Formula  Symmetry  System  Theory  Remark  Isotropic part of the ²⁵Mg hyperfine tensor [MHz]  b(²⁵Mg) = (A∥ − a)/2 [MHz]
MgO  Fm-3m  Ga on Mg's site next to Li on Mg's site, charge -1, spin 1/2, about C2v symmetry, nucleus: Mg with 6 O at 2.07 to 2.14 Å, 4.09 Å from the atom with the most spin, mean of 2 alike  HSE06 hybrid DFT  this charge is never the stable one; the isotropic part lacks core polarization  -6.48  -0.29